[r²SCAN] BiWNb5Ta [Pmm2]: density = 11.66 g/cm³, energy above competing phases = 72 meV/atom, cohesive energy = 6.28 eV/atom, states at Fermi level = 0.73 per eV per atom